Computed values

1. Tl2InTaCl8 [P2/m]: r2SCAN+rVV10 shifted to the HSE06 gap real part of the refractive index for E ∥ b at 589 nm 0.84, refractive index at 589 nm for light polarized at 17° to a 2.07, n at 589 nm along the indicatrix axis 13° from the crystallographic c axis 2.20
2. magnesium selenate [Cmcm, #63]: r2SCAN shifted to the HSE06 gap RI at 589 nm (along a) 1.72, real part of the refractive index for E ∥ b at 589 nm 1.71, refractive index at 589 nm for light polarized along c 1.75
3. KGdTe₂ [R3̄m, #166]: r2SCAN+rVV10 shifted to the HSE06 gap n_⊥c (λ = 589 nm) 2.99, refractive index at 589 nm for light polarized along c 2.62
4. RbLaCdS₃ [Cmcm, #63]: r2SCAN+rVV10 shifted to the HSE06 gap RI at 589 nm (along a) 2.31, real part of the refractive index for E ∥ b at 589 nm 2.18, refractive index at 589 nm for light polarized along c 2.30
5. Tl₂VF₄ [I4/mmm, #139]: r2SCAN+U shifted to the HSE06 gap n_⊥c (λ = 589 nm) 1.95, refractive index at 589 nm for light polarized along c 1.98
6. NiGaCrO4 [P4122]: r2SCAN+U shifted to the HSE06 gap n_⊥c (λ = 589 nm) 2.08, refractive index at 589 nm for light polarized along c 2.07
7. Na₈As₂Te [Immm, #71]: r2SCAN+rVV10 shifted to the HSE06 gap RI at 589 nm (along a) 2.84, real part of the refractive index for E ∥ b at 589 nm 3.00, refractive index at 589 nm for light polarized along c 2.96
8. C₁₈H₁₆N₂O [P1̄, #2]: r2SCAN+rVV10 shifted to the HSE06 gap principal refractive index at 589 nm (35° from b) 1.62, refractive index at 589 nm for light polarized at 38° to a 1.89, n at 589 nm along the indicatrix axis 46° from the crystallographic c axis 2.46
9. Ag2MnPuO6 [R-3]: r2SCAN shifted to the HSE06 gap n_⊥c (λ = 589 nm) 2.80, refractive index at 589 nm for light polarized along c 3.39
10. Rb3CuF5 [P4/mbm]: r2SCAN shifted to the HSE06 gap n_⊥c (λ = 589 nm) 1.45, refractive index at 589 nm for light polarized along c 1.46
11. CoAlF₅ [C2/m, #12]: r2SCAN+U shifted to the HSE06 gap real part of the refractive index for E ∥ b at 589 nm 1.43, n(589 nm) for E ⊥ bc 1.44, refractive index at 589 nm for light polarized along c 1.45
12. InSiTe3 [P-31m]: r2SCAN+rVV10 shifted to the HSE06 gap n_⊥c (λ = 589 nm) 4.22, refractive index at 589 nm for light polarized along c 3.11
13. ordered Cs₁.₅Na₀.₅HgCl₄ [P3̄m1, #164]: r2SCAN+rVV10 shifted to the HSE06 gap n_⊥c (λ = 589 nm) 1.72, refractive index at 589 nm for light polarized along c 1.79
14. C₁₄H₇Cl₂FN₂O₃ [P1̄, #2]: r2SCAN+rVV10 shifted to the HSE06 gap refractive index at 589 nm for light polarized at 56° to a 1.71, n at 589 nm along the indicatrix axis 37° from the crystallographic c axis 1.90, principal refractive index at 589 nm (38° from b) 2.06
15. Ag₂ZnPdF₆ [P2₁/c, #14]: r2SCAN shifted to the HSE06 gap n at 589 nm along the indicatrix axis 24° from the crystallographic c axis 1.83, real part of the refractive index for E ∥ b at 589 nm 1.85, refractive index at 589 nm for light polarized at 40° to a 1.92
16. Mg2PuN3 [Pnma]: r2SCAN shifted to the HSE06 gap RI at 589 nm (along a) 2.93, real part of the refractive index for E ∥ b at 589 nm 2.94, refractive index at 589 nm for light polarized along c 2.94
17. K₃PrHo₂Te₆ [C2/m, #12]: r2SCAN+rVV10 shifted to the HSE06 gap refractive index n for 589 nm light polarised normal to (001) 2.58, real part of the refractive index for E ∥ b at 589 nm 2.91, RI at 589 nm (along a) 2.91
18. La₄Hf₃O₁₂ [P1̄, #2]: r2SCAN shifted to the HSE06 gap principal refractive index at 589 nm (49° from b) 2.02, n at 589 nm along the indicatrix axis 42° from the crystallographic c axis 2.05, principal refractive index at 589 nm (47° from b) 2.06
19. NaSF5 [Pnma]: r2SCAN shifted to the HSE06 gap RI at 589 nm (along a) 1.52, real part of the refractive index for E ∥ b at 589 nm 1.53, refractive index at 589 nm for light polarized along c 1.41
20. BaFe₂Se₃ [Pm, #6]: r2SCAN+rVV10 shifted to the HSE06 gap n at 589 nm along the indicatrix axis 29° from the crystallographic c axis 3.06, refractive index at 589 nm for light polarized at 45° to a 3.69, real part of the refractive index for E ∥ b at 589 nm 3.93
21. Fr2ZnSe2 [Ibam]: r2SCAN+rVV10 shifted to the HSE06 gap RI at 589 nm (along a) 2.22, real part of the refractive index for E ∥ b at 589 nm 2.22, refractive index at 589 nm for light polarized along c 2.32
22. NiAu₂F₈ [P2₁/c, #14]: r2SCAN+U shifted to the HSE06 gap real part of the refractive index for E ∥ b at 589 nm 1.58, refractive index at 589 nm for light polarized at 52° to a 1.83, n at 589 nm along the indicatrix axis 32° from the crystallographic c axis 1.86
23. (CH₃NH₃)₂AgInBr₆ [P3̄, #147]: r2SCAN+rVV10 shifted to the HSE06 gap n_⊥c (λ = 589 nm) 1.86, refractive index at 589 nm for light polarized along c 1.90
24. Mg₂GeS₄ [Pnma, #62]: r2SCAN shifted to the HSE06 gap RI at 589 nm (along a) 2.28, real part of the refractive index for E ∥ b at 589 nm 2.27, refractive index at 589 nm for light polarized along c 2.40
25. LiPbCrO₄ [Imma, #74]: r2SCAN+U shifted to the HSE06 gap RI at 589 nm (along a) 2.24, real part of the refractive index for E ∥ b at 589 nm 2.26, refractive index at 589 nm for light polarized along c 2.37
26. TlRuO₄Cl [C2/m, #12]: r2SCAN+rVV10 shifted to the HSE06 gap real part of the refractive index for E ∥ b at 589 nm 2.18, refractive index at 589 nm for light polarized at 47° to a 2.37, n at 589 nm along the indicatrix axis 35° from the crystallographic c axis 5.02
27. ZnPt(NH₃)₄(C₂O₄)₂·4H₂O [Immm, #71]: r2SCAN shifted to the HSE06 gap with spin–orbit coupling RI at 589 nm (along a) 1.53, real part of the refractive index for E ∥ b at 589 nm 1.58, refractive index at 589 nm for light polarized along c 1.70
28. Tl₂Pu₂HfSe₆ [C2/m, #12]: r2SCAN+rVV10 shifted to the HSE06 gap refractive index n for 589 nm light polarised normal to (001) 2.68, RI at 589 nm (along a) 2.93, real part of the refractive index for E ∥ b at 589 nm 3.03
29. ZnAlF₅ [C2/c, #15]: r2SCAN shifted to the HSE06 gap real part of the refractive index for E ∥ b at 589 nm 1.41, n(589 nm) for E ⊥ bc 1.42, refractive index at 589 nm for light polarized along c 1.43
30. AlPSe [C2/m, #12]: r2SCAN+rVV10 shifted to the HSE06 gap refractive index at 589 nm for light polarized at 5° to a 2.52, refractive index (589 nm, nearly ⊥ ab plane) 2.68, real part of the refractive index for E ∥ b at 589 nm 2.90
31. Cs₃SrHg₂F₉ [P3̄m1, #164]: r2SCAN shifted to the HSE06 gap n_⊥c (λ = 589 nm) 1.61, refractive index at 589 nm for light polarized along c 1.60
32. Na3Mg2TaO6 [C2/m]: r2SCAN shifted to the HSE06 gap refractive index n for 589 nm light polarised normal to (001) 1.78, real part of the refractive index for E ∥ b at 589 nm 1.83, RI at 589 nm (along a) 1.83